Calculated properties

(111) rs-SrO/rs-BaO SL, alternating 2 and 2 cation layers, zero-stress cell, space group R-3m, pseudocubic axes a ≤ b ≤ c, single domain, 0 K, constant strain
functional: LDA
remark: not checked against measurements
finite-field dielectric constant along the stacking direction between ±1 MV/cm: 33.1
dielectric polarisation induced along the layer normal by a 1 MV cm⁻¹ field: 2.84 μC cm⁻²
stored energy density U at 1 MV/cm along the stacking direction: 1.41 J/cm³